DFT results

With r2SCAN+U, we obtain for Bi4Ti3O12 (Pc, No. 7) a net magnetic moment of 0.00 μB per atom.
With DFT (r2SCAN), we obtain for TlSn2SbTe2 (P-3m1, No. 164) a net magnetic moment of 0.00 μB per atom.
With DFT (r2SCAN), we obtain for PbDyBi3Si3O13 (P21, No. 4) (remark: 4f moments left out) a net magnetic moment of 0.00 μB per atom.
With DFT (r2SCAN), we obtain for Ba3Au3InO6 (R-3m) a net magnetic moment of 0.00 μB per atom.
Calculations on Th2CdP2O2 (P-4m2, No. 115) with DFT (r2SCAN) yield a net magnetic moment of 0.00 μB per atom.
Calculations on CuO (Pbam, No. 55) with r2SCAN+U yield a net magnetic moment of 0.00 μB per atom.
Calculations on Mg2GeSiN4 (Pmn21) with DFT (r2SCAN) yield a net magnetic moment of 0.00 μB per atom.
Calculations on pyrite-type SiO2 (Pa-3, No. 205) with r2SCAN0 yield a net magnetic moment of 0.00 μB per atom.
Calculations on Sr2LaV2O7 (I4/mmm, No. 139) with DFT (r2SCAN) yield a net magnetic moment of 0.00 μB per atom.
With r2SCAN+rVV10, we obtain for α-Hg2MoO4 a net magnetic moment of 0.00 μB per atom.
Calculations on ScPt4Sn5 (P-6m2, No. 187) with DFT-PBEsol yield a net magnetic moment of 0.00 μB per atom.
With r2SCAN+rVV10, we obtain for Pb4MgSeS4 (C2/m) a net magnetic moment of 0.00 μB per atom.
With r2SCAN+rVV10, we obtain for Zn2InPS2 (Pca21) a net magnetic moment of 0.00 μB per atom.
With DFT (r2SCAN), we obtain for Lu5CN4 (P4/nmm, No. 129) a net magnetic moment of 0.00 μB per atom.
With HSE06+D3, we obtain for 2H-CrS2 (P63/mmc) a net magnetic moment of 0.00 μB per atom.
With DFT (r2SCAN), we obtain for ScHf2N3 (I4/mmm) a net magnetic moment of 0.00 μB per atom.
With r2SCAN+rVV10, we obtain for PtHfS4 (R-3m, No. 166) a net magnetic moment of 0.00 μB per atom.
Calculations on CuVO3 (R-3c, No. 167) with DFT (r2SCAN) yield a net magnetic moment of 0.00 μB per atom.
With DFT (r2SCAN), we obtain for BaGeO3 (P-1) a net magnetic moment of 0.00 μB per atom.
Calculations on CaRhAl4As2 (R-3m, No. 166) with DFT (r2SCAN) yield a net magnetic moment of 0.00 μB per atom.
With r2SCAN+rVV10, we obtain for Cu2In2TiS4 (P42/mcm, No. 132) a net magnetic moment of 0.00 μB per atom.
Calculations on AlGe8As (R3m, No. 160) with r2SCAN+rVV10 yield a net magnetic moment of 0.00 μB per atom.
Calculations on Cs2GeSi (I-4c2) with DFT (r2SCAN) yield a net magnetic moment of 0.00 μB per atom.
Calculations on Be2SiP2Se (I-4m2, No. 119) with DFT (r2SCAN) yield a net magnetic moment of 0.00 μB per atom.
With DFT (r2SCAN), we obtain for β-V2N (P-31m, No. 162) a net magnetic moment of 0.00 μB per atom.
Calculations on NbS3 (P21/m, No. 11) with vdW-DF-cx yield a net magnetic moment of 0.00 μB per atom.
With DFT (r2SCAN), we obtain for NaAuO2 (Cmcm, No. 63) a net magnetic moment of 0.00 μB per atom.
Calculations on GdYH2O2 (I-42d, No. 122) with DFT (r2SCAN) yield a net magnetic moment of 0.00 μB per atom.
With r2SCAN+rVV10, we obtain for CsSbTe2Se2 (P-1) a net magnetic moment of 0.00 μB per atom.
Calculations on Zn3Al2Ge3P8 (P-4, No. 81) with DFT (r2SCAN) yield a net magnetic moment of 0.00 μB per atom.
With HSEsol, we obtain for BiAsO3 (Cc, No. 9) a net magnetic moment of 0.00 μB per atom.
Calculations on Y3ScO6 (Ia-3) with hybrid DFT (HSE06) yield a net magnetic moment of 0.00 μB per atom.